DFT results

- otherwise bare GaN(10-10), reaction N2H4(g) + H* → N2H3* + H2(g) (exchange with a surface group; the molecule's H atom bonds to the surface group's H atom, and the rest of the molecule stays on the surface) at a surface Ga atom, 1.32 nm² surface cell: ωB97M-V//r2SCAN+rVV10 (remark: not checked against measurements) ΔETS with reactants at infinite separation as reference 0.13 eV, activation energy of the reverse reaction starting from the adsorbed products 0.80 eV
- TiO2 with an amorphous structure, reaction Ti-O + CH3OH → Ti-OCH3 + H-O of one molecule with one Ti-O bond, minimum from a search over such bonds: r2SCAN on r2SCAN+rVV10 geometries (remark: barely checked against measurements; a learned potential made the glass; probably about 0.2 eV too low, to judge by coupled cluster on molecules; the search is unsure in glasses with a metal; the molecule may have easier ways to react; the attacked bond doesn't fully break) ETS (vs. free gas + empty glass) 0.59 eV
- BPSG with an atomic ratio B:P:Si = 3:2:14 (modeled as Si28B6P4O75), reaction Si-O + H2S → Si-SH + H-O of one molecule with one Si-O bond, attack at the Si of one SiO4 unit, 1.62 Å bond taken as typical, leaving O shared by 2 Si with a bridging angle of 136°: PBE0-D3(BJ) on r2SCAN+rVV10 geometries (remark: barely checked against measurements; the glass is a bond-switching model; probably about 0.2 eV too low, to judge by coupled cluster on molecules) ETS (vs. free gas + empty glass) 2.28 eV, barrier height from the molecule's lowest-energy configuration adjacent to the bond 1.79 eV
- α-cristobalite SiO2(101) with 4.9 single silanols per nm², reaction O-Zr(NMe2)3* + O3 → O-Zr(NMe2)2(NMeCH2-OOOH)* (oxidant's insertion; following O-H* + Zr(NMe2)4 → O-Zr(NMe2)3* + HNMe2; the grafted Zr is bonded to one O and one OH of the surface), 1.63 nm² cell: HSE06-D3(BJ)//r2SCAN+rVV10 (remark: not checked against measurements; a higher saddle may lie on the way; a lower path may exist; a spin crossing wasn't calculated; one determinant describes ozone poorly; other bonds change too; the starting surface has a lower form) ΔETS with reactants at infinite separation as reference -0.54 eV, reverse activation energy 2.02 eV